Computed values

| Compound | Symmetry | Case | Theory | Remark | Result |
|---|---|---|---|---|---|
| Sn3Pt2 | No. 167 | - | DFT-PBEsol | - | formation energy from the elements -0.47 eV per atom |
| CBr3F3Ge | C2/m | at 1 GPa | r2SCAN+rVV10 | - | computed smallest direct gap 3.710 eV |
| Cs2CuIrI6 | Fm-3m | - | DFT-PBEsol | - | formation energy from the elements -0.78 eV per atom |
| Cd4Al2Sr3 | No. 12 | - | DFT-PBEsol | doubtful | volume per atom 27.1 Å^3/atom |
| AuYSrS3 | No. 63 | - | DFT-PBEsol | - | volume per atom 22.0 Å^3/atom |
| Pb2Hg3SSe4 | R3m | - | DFT-PBEsol | - | hole eff. mass (directional harmonic avg.) 0.604 m_0 |
| InCu5Sn2 | Pmm2 | - | TPSS | - | D(E) averaged from about 0.2 eV below to about 0.2 eV above EF 0.297 states/eV per atom |
| NbMnRuGa | F-43m | -3% biaxial strain in the (001) plane | MACE-MPA-0 (machine-learned potential) | - | volume per atom 14.2 Å^3/atom |